DFT results

Within r2SCAN on HSE06 geometries, the Ta(Zr)–Al(Zr) pair in monoclinic zirconium dioxide (charge -1, spin 1/2, about C1 symmetry, nucleus: O with 1 Ta at 2.02 Å and 2 Zr at 2.12 to 2.14 Å, 2.02 Å from the atom with the most spin) is found to have a nuclear quadrupole coupling constant of ¹⁷O of -1.32 MHz and an integrated spin magnetization in the atom's Voronoi volume of 0.022 electrons.